Computed values

r2SCAN on HSE06 geometries gives the (Nb_Hf–N_O) defect complex in monoclinic hafnia (charge -1, spin 1/2, on the O site with 4 Hf at a mean 2.20 Å, about C1 symmetry, nucleus: O with 2 Hf at 2.03 to 2.12 Å and 1 Nb at 2.10 Å, 2.1 Å from the atom with the most spin) (remark: in a test radical the isotropic part was over 25% off the all-electron value) an isotropic hyperfine interaction with the oxygen-17 nucleus of 0.35 MHz and an A_dip(¹⁷O) (A∥ = A_iso + 2A_dip) of -2.54 MHz.